DFT results

Sn4CaCs2 (space group Cmcm, no. 63) / PBE / density: 3.82 g/cm³ / energy above competing phases: 75 meV/atom / cohesive energy: 2.61 eV/atom
Li4MoO5 (space group P-1) / r2SCAN / net moment: 0.0 μB/atom
AlGaFe6 (space group P4/mmm, no. 123) / PBE / net moment: 1.7 μB/atom
orthorhombic ZnGeN2 (space group Pna21) / PBE / density: 5.88 g/cm³ / energy above competing phases: -162 meV/atom / cohesive energy: 4.01 eV/atom